Calculated properties

Sc5FeZn4(110) surface in P4/mmm, 4.6-Å-thick slab by DFT (PBEsol) => work function 3.4 eV